Calculated properties

We ran r²SCAN with semicore states on an O atom (bonded to 1 In and 2 Ga at 1.83 to 2.00 Å) in amorphous In-Ga-Zn oxide (In:Ga:Zn = 2:3:1) (defect-free, quenched sample 4) (remark: such values missed their lab check; a learned potential made the glass) and found that its ¹⁷O quadrupolar coupling constant C_Q is 6.08 MHz.
When NiCp2 adsorbed on Al-terminated Ni2Al3(10-11) is calculated with detailed balance with unit sticking on optB88-vdW//rev-vdW-DF2 (remark: the same calculation in rev-vdW-DF2 missed its lab check on binding energies), the log10 of the desorption rate constant in s⁻¹ at 200 °C is -2.1, the log10 of the desorption rate constant in s⁻¹ at 300 °C is 1.4 and the log10 of the desorption rate constant in s⁻¹ at 400 °C is 3.9.
We ran r2SCAN meta-GGA on an O atom (bonded to 1 Ga and 2 Zn; 3.70 Å from the defect) at an O vacancy (charge 0; the missing O was bonded to 4 Zn; nearest metals Zn at 1.5 Å, Zn at 1.8 Å, Zn at 1.9 Å, Zn at 2.5 Å and Zn at 3.3 Å) in amorphous ternary oxide containing gallium and zinc in a mole ratio of 1 to 5 (remark: such values missed their lab check; a learned potential made the glass) and found that its ¹⁷O quadrupolar coupling constant C_Q is 5.21 MHz and its electric-field-gradient (EFG) asymmetry η is 0.54.
We ran harmonic transition-state theory on RPBE//rev-vdW-DF2 on CH2CCHC* dissociation to CHCCHC* + H* at the (100) surface of iridium and found that its decadic logarithm of the forward rate coefficient in s⁻¹ at 200 °C is 12.4, its decadic logarithm of the forward rate coefficient in s⁻¹ at 300 °C is 12.5, its decadic logarithm of the forward rate coefficient in s⁻¹ at 400 °C is 12.5 and its base-10 logarithm of the per-site reverse rate constant in s⁻¹ at 300 °C and unit coverages is 6.8.
We ran RPBE on Sn diffusing along the (10-12)[1-210] STGB of hcp Ru (remark: the same calculation in r2SCAN missed its lab check) and found that its activation energy for diffusion along [1-210] (including any defect formation energy) is 3.38 eV, its activation energy for diffusion along [10-1-1] (including any defect formation energy) is 3.91 eV, its minimum activation energy over directions, referenced to bulk diffusion is -1.06 eV and its ΔQ + E_seg for the direction of lowest activation energy, with ΔQ = Qgb − Q_bulk is -1.56 eV.
When the reaction AlH3(N(CH3)3)* → AlH2(N(CH3)3)* + H* on Al-terminated γ-TiAl(110) precovered with 8.8 Cl per nm² (1.37 nm² cell) is calculated with harmonic transition-state theory on r²SCAN+rVV10//rev-vdW-DF2 (remark: the same calculation in rev-vdW-DF2 missed its lab check on clean surfaces' barriers; the layer has a lower arrangement that the search missed; the surface itself rearranges; counts from the reactant's rearranged layer; the search may have missed a lower arrangement of the layer; may include a further rebuilding of the surface; the layer is metastable; no saddle, as the path falls straight to the products; the slab's lower magnetic state isn't used; may be too fast, as any rise to the separated fragments isn't counted), the log10 of the reactive sticking coefficient at 300 °C, neglecting site blocking by the layer is 0.0.
When Fe substituting for Si at the C-core basal-plane 30° Shockley partial in SiC (space group No. 186) (4H polytype, Burgers vector 1/3⟨1-100⟩, line along ⟨11-20⟩, glide plane (0001), core structure: glide set, with its core atoms paired along the line, one defect per 12.3 Å of line) is calculated with HSE06 on r²SCAN geometries (remark: the same calculation in r2SCAN missed its lab check in Si), the Eb to the dislocation (q = -1, Eb > 0 attractive) is 0.81 eV and the Eb to the dislocation (q = 0, Eb > 0 attractive) is 1.37 eV.
We ran DD-PBE0 on HSE06 geometries on selenium substituting for oxygen (SeO) in monoclinic Ga2O3 (charge +3, spin 1/2, on the O site with 3 Ga at a mean 1.91 Å, about C1 symmetry, nucleus: Ga with 4 O at 1.81 to 1.89 Å, 3.1 Å from the atom with the most spin) (remark: this charge is never the stable one) and found that its net spin within the atom's Voronoi cell is -0.002 electrons.
When nickel substituting for magnesium (NiMg) in periclase (MgO) (charge -1, spin 1/2, about D2h symmetry, nucleus: O with 5 Mg at 2.05 to 2.09 Å and 1 Ni at 2.15 Å, 2.15 Å from the atom with the most spin, mean of 2 alike) is calculated with HSE06 hybrid DFT, the PAW-sphere p spin population of the atom is 0.014 electrons.
When an N vacancy near the interface of Si3N4 on GaN(1-100) (1.6 Å into the GaN from interface 2, at a site bonded to 4 Ga) is calculated with r2SCAN meta-GGA (remark: one site in one model; the same calculation in HSE06 missed its lab check), the trap energy ET − EV for the +1/0 transition, with respect to the GaN valence band is 2.25 eV and the trap energy ET − EV for the 0/-1 transition, with respect to the GaN valence band is 2.36 eV.
When a C atom (in C5H13InNO; bonded to 2 H, N and C) of the adsorbed product of the step O-InMe(dmp)* + H2O → O-In(OH)(dmp)* + CH4 (earlier: InMe2(dmp) binds at O-H and loses Me as CH4; dmp = 3-dimethylaminopropyl) on hydroxylated wurtzite ZnO(0001), with 5.6 bridging OH per nm² (coverage 0.92 per nm²) is calculated with PBEsol ΔSCF on r²SCAN+rVV10 geometries (remark: not checked against measurements; the slab has an unscreened polarization field; the product may have lower forms), the core-level C 1s binding-energy shift (relative to C bonded to 2 H, N and C in gaseous InMe2(dmp)) is -1.88 eV.
When Nb on Zn's site in MgZn7Se8 (space group F-43m) (an ordered alloy, on the 4b site with 4 Se neighbours at a mean 2.47 Å) is calculated with DD-RSH-CAM, the 300 K emission peak width (FWHM) for capture of a VBM hole by the 0 charge state is 0.34 eV.
We ran r2SCAN meta-GGA on a titanium interstitial defect (Ti(i)) in ZrC (space group No. 225) (remark: not checked against measurements) and found that its solution energy of Ti relative to bulk Ti is 5.89 eV.
We ran TASK on C_Si near the SiO2/4H-SiC heterointerface, model 3 with both polar faces (SiC side of interface 2 between C-face 4H-SiC(000-1) and SiO2, depth 3.8 Å, site with bonds to 4 C) (remark: one site in one model; shallow levels aren't counted) and found that its energetically favored charge state across the whole 4H-SiC bandgap is 0.00 e.
When the intermediate that forms as the OH⁻ ion splits the Al–As bond of an aqueous Al(OH)2(H2O)-AsH2 cluster used to model AlAs (3 further explicit waters, etchant at 1 mol/L, hydrolysis; at this point: with the bond broken and no new group other than water on the metal) is calculated with B3LYP-D4/C-PCM, the d(Al–As) for the bond to the leaving group is 4.150 angstrom.
When Co_i at the core of the undissociated screw dislocation in Ge (space group No. 227) (Burgers vector 1/2⟨110⟩, line along ⟨110⟩, core structure: glide set, reconstructed with a double period, one defect per 16.1 Å of line) is calculated with r2SCAN meta-GGA, the shortest interatomic distance from Co in the bulk crystal (charge state +1) is 2.52 angstrom, the Lowdin charge of Co, bulk defect in charge state +1 is 0.80 e and the local magnetic moment of Co in the bulk host, charge state +1 (Hirshfeld partitioning) is 1.75 μB.
When the reaction Cu(hfac)(cod)(g) + 3/2 [AlCl3]2(g) + 7/2 H2(g) → CuAl2(s) + Al(hfac)Cl2(g) + cod(g) + 7 HCl(g) (cod: 1,5-cyclooctadiene, hfac: hexafluoroacetylacetonate) is calculated with r²SCAN+rVV10//rev-vdW-DF2 (remark: this method missed its lab check, putting depositions too far uphill), the reaction energy without zero-point or thermal corrections is 6.90 eV, the ΔG at 200 °C with each gas at 1 bar is 4.64 eV, the ΔG at 300 °C with each gas at 1 bar is 4.18 eV and the ΔG at 400 °C with each gas at 1 bar is 3.73 eV.
When a complex of silicon substituting for hafnium and an oxygen vacancy defect (SiHf–VO) in monoclinic HfO2 (space group No. 14) (O site type: 3 × Hf at mean 2.08 Å, spin polarization 1 μB at q = +1 and 0 μB at q = 0, metastable minimum used for q = +1) is calculated with r2SCAN meta-GGA (remark: one charge is never the lowest (negative U); the host also self-traps holes; such values missed their lab check), the 0 K emission peak width (FWHM) for capture of a VBM hole by the 0 charge state is 0.55 eV.
When polar o-Hf0.5Zr0.5O2 co-doped on the cation sublattice with Al (6.25%) and Ta (6.25%) ((001) film, 0% biaxial strain, one Hf14Zr14Al2Ta2O64 SQS) is calculated with r²SCAN+rVV10, the V per cation is 33.06 Å^3, the mean polar shift of the anions from ideal fluorite positions is 0.256 angstrom and the (σxx + σyy)/2 with z along the plane normal, tensile positive is 0.0 GPa.
We ran r2SCAN meta-GGA on a Zn atom (with a share of the trapped electrons; neighbours O at 1.95, 1.98 and 2.03 Å; nearest metal Zn at 2.48 Å; 2.08 Å from the defect) at an O vacancy (charge 0; the missing O was bonded to 1 Ga and 3 Zn; nearest metals Zn at 1.4 Å, Zn at 1.8 Å, Zn at 2.1 Å, Ga at 2.2 Å and Ga at 3.5 Å) in amorphous Ga-Zn oxide (Ga:Zn = 1:1) (remark: a learned potential made the glass) and found that its s-electron gain inside the atomic sphere vs. the same atom with no defect is 0.04.
When the ligand transfer F* + SnCl4 → Cl* + SnFCl3, which hands Cl to a top Zn atom (originally bonded to 5 F) on ZnF2(110) surface (surface area of 1.65 nm² per cell) is calculated with r²SCAN+rVV10, the Cl-Zn separation at the saddle point (bond formed in the reaction) is 2.38 angstrom, the Sn-F separation at the saddle point (bond formed in the reaction) is 2.06 angstrom, the Sn-Cl separation at the saddle point (bond broken in the reaction) is 3.52 angstrom and the ω_imag at the TS, lower bound on its absolute value is 24 cm-1.
We ran RPBE on r²SCAN geometries on a niobium interstitial defect (Nb(i)) in HfC (space group No. 225) (remark: not checked against measurements) and found that its solution energy of Nb relative to bulk Nb is 9.42 eV.
When intergranular diffusion of Ca along the Σ5 (310)[001] symmetrical tilt boundary in fcc Rh is calculated with RPBE (remark: the same calculation in r2SCAN missed its lab check), the segregation energy relative to the most stable site in bulk Rh (negative = favourable) is -1.69 eV.
We ran HSE06 hybrid DFT on antimony substituting for yttrium (SbY) in cubic Y2O3 (6-fold O-coordinated Y site, mean distance 2.28 Å, total magnetic moment 1 μB for q = +1 and 0 μB for q = 0) (remark: one charge is never the lowest (negative U); the host also self-traps holes; such barriers missed their lab check, and real ones can be far lower) and found that its Eb,p (classical, CC diagram, q = 0 before capture) is 0.39 eV and its Marcus barrier for valence-band hole capture by the 0 charge state is 0.27 eV.